| compound | symmetry | method | remark | result |
|---|---|---|---|---|
| TaPdTe5 | Cmcm | r²SCAN+rVV10 | - | C44 4.0 GPa; C55 37.1 GPa; C66 10.2 GPa |
| BaAu2GeTe2Se2 | C2 | r²SCAN+rVV10 | elastically unstable | C46 -6.0 GPa |
| Hf3ZnC2 (hafnium zinc carbide) | P6_3/mmc | r²SCAN | - | energy width ΔE of the hyperbolic window 0.00 eV; absorptive part ε_2 of the interband dielectric function averaged from 800 to 2500 nm 33 |
| TiMnPt6 | P4/mmm | r²SCAN | - | ε″ (interband, 0.5 eV) 20; ε″ (interband, 0.75 eV) 33; ε″ (interband, 1 eV) 38; ε″ (interband, 1.25 eV) 43; ε″ (interband, 1.5 eV) 36; ε″ (interband, 2 eV) 39 |
| Rb2AgPdF6 | Fm-3m | r²SCAN | - | intraband plasma frequency 1.94 eV; √⟨v_F²⟩ 4.28 ×10⁵ m/s; bulk resistivity × electron mean free path 59.0 ×10⁻¹⁶ Ω m²; current spin polarisation P 100 % |
| intermetallic V2Mo6Al | C2/m | r²SCAN | - | reflection dip wavelength λ_dip 420 nm; reflectance at the local minimum of the reflection spectrum 58 % |
| intermetallic MoRh5In4 | P4/mmm | r²SCAN | - | Re ε_r at 633 nm wavelength -1.6; imaginary part of the dielectric function at 633 nm 20 |
| Ca2SnN (calcium tin nitride) | P2_1/m | HSE | - | calculated E_gap 0.00 eV |
| Sr2Zn5Si3 (strontium zinc silicide) | P4mm | r²SCAN | - | number of electrons in occupied 3d states per Zn atom 10; barycentre of the filled part of the Zn 3d band referenced to the Fermi energy -7.58 eV; number of electrons in occupied 3p states per Si atom 4.0; barycentre of the filled part of the Si 3p band referenced to the Fermi energy -2.94 eV |
| Mn3CoRu2As3 (manganese cobalt ruthenium arsenide) | Amm2 | r²SCAN | - | bulk modulus −V(∂P/∂V) 150 GPa |
| RbPuMo2O8 (rubidium plutonium molybdenum oxide) | P-3m1 | r²SCAN | - | ΔE_hull 31 meV per atom; E_coh 5.68 eV per atom; mass density 4.41 g/cm³; formation energy E_f calculated with spin–orbit coupling (SOC) -2.499 eV per atom |
| intermetallic V2CoGa | P4/mmm | r²SCAN | - | color coordinate L* 80; a* value 2; b* -1; C* 2 |